Simulation summary

Al6Ni5 in Immm / DFT (r2SCAN) / elastic constant (C44) 107 GPa / elastic constant (C55) 62.9 GPa / elastic constant (C66) 112 GPa
Ni4Co2Zr in I4/mmm / DFT (r2SCAN) / elastic constant (C11) 285 GPa / elastic constant (C12) 177 GPa / elastic constant (C13) 117 GPa / elastic constant (C33) 359 GPa / elastic constant (C44) 70.9 GPa / elastic constant (C66) 87.6 GPa
Ga2Mn5Si in I4/mmm / DFT (r2SCAN) / elastic constant (C11) 221 GPa / elastic constant (C12) 112 GPa / elastic constant (C13) 75.8 GPa / elastic constant (C33) 187 GPa / elastic constant (C44) 94.7 GPa / elastic constant (C66) 136 GPa
ZnO2F2 in P2/c / r2SCAN+rVV10 / elastic constant (C11) 23.6 GPa / elastic constant (C12) 7.8 GPa / elastic constant (C13) 8.1 GPa / elastic constant (C22) 82.5 GPa / elastic constant (C23) 31.6 GPa / elastic constant (C33) 84.5 GPa